4H-SiC (space group P63mc), interstitial As by HSE06 (remark: a lower state may be missing; the guest may have taken a host atom's site; the host's gap may be too narrow; this method missed its lab check) → E(+/2+) - E$_{VBM}$ 1.08 eV, E$_{CBM}$ - E(+/2+) 2.05 eV, E(0/+) - E$_{VBM}$ 2.23 eV, E$_{CBM}$ - E(0/+) 0.91 eV, E$_{CBM}$ - E(-/0) 0.61 eV
w-AlN, Ca dopant on an Al site complexed with a Hf dopant on an Al site, energetically preferred configuration in each charge state by r2SCAN (remark: not checked against measurements) → E(-/0) - E$_{VBM}$ 4.72 eV, rate of change with pressure of E$_T$ − E$_V$ for the (0/-1) level 12 meV/GPa, linear pressure coefficient of E$_{CBM}$ − ε(0/-1) 30 meV/GPa
Bi3SbTe6 (space group R-3m), interstitial P, an ordered alloy by G0W0 from r²SCAN + r²SCAN+rVV10 relaxation energies (remark: a lower state may be missing; spin-orbit coupling matters here, and is left out; not converged with the cell's size; not checked against measurements) → E(+/3+) - E$_{VBM}$ 0.33 eV
an adatom of Nb on free-standing monolayer 2H-WSe2 by rev-vdW-DF2 (remark: the same atoms are lower as another defect; such values missed their lab check) → E(-/0) - E$_{VBM}$ 1.14 eV, E$_{CBM}$ - E(-/0) 0.46 eV, (0/-1) charge transition level relative to the vacuum level -4.18 eV
c-Si, substitutional Bi impurity complexed with a substitutional Te impurity, net spin moment: 1 μB for charge +2, 0 μB for charge +1 by r2SCAN (remark: one charge is never the lowest (negative U); it has rearranged away from the named sites; the pair isn't bound at some charges; one charge would lose its carrier to a band; this method missed its lab check) → E(+/2+) - E$_{VBM}$ -0.11 eV, E$_{CBM}$ - E(+/2+) 0.88 eV
HfZrO$_4$ (space group P$\bar{1}$), Pt dopant on a Zr site, chemically ordered alloy by r²SCAN with HSE06 band edges (remark: spin-orbit coupling matters here, and is left out; less sure for a partly filled d or f shell; an unsure finite-size correction; the host's gap may be too narrow) → E(4-/2-) - E$_{VBM}$ 4.51 eV, E$_{CBM}$ - E(4-/2-) 0.87 eV
rhombohedral LaAlO$_3$ (space group R$\bar{3}$c), Sr dopant on a La site, net spin moment: 2 μB for charge +1, 1 μB for charge 0 by DD-r²SCAN → E(0/+) - E$_{VBM}$ 0.53 eV, E$_{CBM}$ - E(0/+) 5.72 eV
monoclinic HfO$_2$, W dopant on a Hf site complexed with a missing Hf atom, net spin moment: 1 μB for charge -1, 0 μB for charge -2 by DD-r²SCAN (remark: one charge is never the lowest (negative U)) → E(2-/-) - E$_{VBM}$ 2.02 eV, E$_{CBM}$ - E(2-/-) 4.56 eV
cubic Sc$_2$O$_3$, Ta in an interstitial position by HSE06 (remark: a lower state may be missing; spin-orbit coupling matters here, and is left out; less sure for a partly filled d or f shell; the host's gap may be too narrow; this method missed its lab check) → E(+/2+) - E$_{VBM}$ 3.95 eV, E$_{CBM}$ - E(+/2+) 1.76 eV, E(0/+) - E$_{VBM}$ 4.31 eV, E$_{CBM}$ - E(0/+) 1.40 eV, E(-/0) - E$_{VBM}$ 5.14 eV, E$_{CBM}$ - E(-/0) 0.57 eV
Ge-I, Bi-vacancy complex, energetically preferred configuration in each charge state by HSE06 (remark: the spin is unsure) → E(2-/-) - E$_{VBM}$ 0.43 eV, rate of change with pressure of E$_T$ − E$_V$ for the (-1/-2) level 5 meV/GPa, linear pressure coefficient of E$_{CBM}$ − ε(-1/-2) 45 meV/GPa
Si on Sn's site in free-standing monolayer SnS (puckered) by r²SCAN+rVV10 (remark: the same atoms are lower as another defect; one charge is never the lowest in HSE06 (negative U); an unsure charge correction; such values missed their lab check) → E(2-/-) - E$_{VBM}$ 2.03 eV, E$_{CBM}$ - E(2-/-) -0.16 eV, (-1/-2) charge transition level relative to the vacuum level -2.93 eV
an extra Ti atom in amorphous SiO2, mean over cells' lowest sites by DD-PBE0 on r²SCAN geometries (remark: not checked against measurements; a learned potential made the glass; this method may prefer other sites) → E(0/+) - E$_{VBM}$ 6.65 eV